{"compound": "Sn2CuAgSe4", "space_group": "Fmm2, orthorhombic", "method": "r2SCAN+rVV10", "real part of the relative permittivity at 633 nm": 5.7, "imaginary part of the relative permittivity at 633 nm": 4.1}
{"compound": "GaNbFe2", "space_group": "P4/mmm, tetragonal", "method": "r2SCAN meta-GGA", "real part of the relative permittivity at 633 nm": 5.8, "imaginary part of the relative permittivity at 633 nm": 31}